[optB88-vdW] hexagonal NbWTe₄ (space group #187), +2% biaxial strain in (0001), no Poisson relaxation: electronic DOS in a window of about ±0.2 eV centered on the Fermi energy = 0.558 states/eV per atom